Simulation summary

formula & symmetry & system & functional & remark & theoretical band gap [eV] & measured \\
\hline
Pb2Ru2Sr & No. 139 & - & WC & - & 0.00 & - \\
In3Ti5 & No. 193 & - & GGA-PBEsol & - & 0.00 & - \\
RhCuAl3 & I4mm & - & BEEF-vdW & - & 0.00 & - \\
TaPb2O4 & No. 139 & - & rSCAN & - & 0.00 & - \\
Ni3Pd3Co4 & No. 156 & +2% uniaxial strain along [11-20], other dimensions held & GGA-PBEsol & - & 0.00 & - \\
NbBaS3 & No. 221 & +1.5% biaxial strain in the (001) plane, other dimensions held & HSE06 & - & 0.00 & - \\
Bi3As5Te6 & No. 6 & -2% biaxial strain in the (001) plane & HSE12 & - & 0.00 & - \\
In5PdY3 & No. 189 & -1.5% uniaxial strain along [1-100] & HISS & - & 0.00 & - \\
β-Fe2PO5 & No. 141 & - & GGA-PBEsol & not the ground state & 0.00 & - \\
AuCa2O2I & No. 166 & - & HSE06 & - & 3.10 & - \\
Bi4ZnMgSe8 & No. 160 & on the lattice of MgZnIn4Se8 & r²SCAN & - & 0.41 & - \\
cotunnite hafnium dioxide & - & +2% uniaxial strain along [010], other dimensions held & r²SCAN & - & 4.12 & unstrained HfO2 (monoclinic, P21/c): band gap 6.0 eV (approximate) \\
chalcopyrite CdSnAs2 & I-42d & -1.5% biaxial strain in the (001) plane & GGA-PBEsol & - & 0.00 & unstrained CdSnAs2 (chalcopyrite, I-42d): band gap 0.26 eV (0 K) \\
silver hydrogen fluoride & No. 194 & +0.8% biaxial strain in the (0001) plane & WC & - & 1.62 & - \\
6H-Ta2Ba4O9 & No. 176 & +1.2% uniaxial strain along [1-100] & LC-ωPBE & - & 10.97 & - \\
RhCu4Al7 & Cmm2 & at 16 GPa & BLYP & - & 0.00 & - \\